First-principles data

When La2Cu2Zn15 [R-3m] is calculated with r²SCAN, the density of electronic states at εF is 0.38 per eV per atom.
We ran r²SCAN on La₂Zn₄Ga₃Si [P4̄m2] and found that its absorption cross section per unit volume of a small sphere in water from 400 to 700 nm is 12 μm²/μm³ and its absorption cross section per unit volume of a small sphere in water from 700 to 1350 nm is 5.2 μm²/μm³.
We ran r²SCAN on MgZrInGa [Pmmm] and found that its calculated band-gap energy is 0.00 eV.
We ran r2SCAN+rVV10 on C17H15BrO [C2] and found that its energy offset between the first and second valence bands is 0.01 eV.
We ran r²SCAN on LaMgIrGe₂ [I4̄m2] and found that its La-5d N(EF) per eV per La atom is 0.58, its La-4f N(EF) per eV per La atom is 0.055, its Ir-5d N(EF) per eV per Ir atom is 0.60, its Ge-4s N(EF) per eV per Ge atom is 0.023 and its Ge-4p N(EF) per eV per Ge atom is 0.23.
When SrEuAu2Sb2 [P-3m1] is calculated with r2SCAN+rVV10, the volume is 27.0 Å³ per atom.
When Rb2TaCl4F2 [C2/m] is calculated with HSE, the calculated band-gap energy is 2.48 eV.
We ran r²SCAN on Cr₃NiSb₄ [P3̄m1] and found that its ε2 at 3 eV excluding the intraband (Drude) term is 15 and its ε2 at 5 eV excluding the intraband (Drude) term is 9.3.
When PaRuPH [P4/nmm] is calculated with r²SCAN, the density of states at the Fermi level with spin-orbit coupling is 0.56 per eV per atom.
When Zn₁₇In₂ [R3̄m] is calculated with r²SCAN, the electric field gradient (EFG) Vzz at indium nuclei is -3.16 ×10²¹ V/m², the quadrupole asymmetry parameter for indium is 0.00, the magnitude of CQ(In) is 58.9 MHz and the In NQR frequency ν_NQR (highest line) is 9.82 MHz.
When ordered NiSb₀.₅As₁.₅ [Pm] is calculated with r²SCAN, the average Bader charge of Ni is -0.01 e, the average Bader charge of Sb is 0.41 e and the average Bader charge of As is -0.13 e.
When Sc₈IrGa₂ [C2/m] is calculated with r²SCAN, the electric field gradient (EFG) Vzz at gallium nuclei is -3.26 ×10²¹ V/m², the quadrupole asymmetry parameter for gallium is 0.85, the magnitude of CQ(Ga) is 13.5 MHz and the Ga NQR frequency ν_NQR (highest line) is 7.52 MHz.